Computed values

GaAl₄As₂Sb₃ (I4̄m2, tetragonal), under biaxial strain of -1.5% in the (001) plane
functional: r²SCAN
average electron effective mass: 0.20 m₀